Simulation summary

r²SCAN run on underdense amorphous InGaZnO4 of density 4.75 g/cm³, In atom (bonded to 5 O; 2.56 Å from the defect) at an O vacancy (charge +2; the missing O was bonded to 3 In; nearest metals In at 2.2 Å, In at 2.3 Å, In at 2.6 Å, Ga at 3.3 Å and Zn at 3.7 Å) (remark: such values missed their lab check, which had only other elements; a learned potential made the glass; includes a lasting rearrangement of the glass) finished: ¹¹⁵In nuclear quadrupole coupling constant (C_Q) = 356 MHz, EFG asymmetry parameter η = 0.41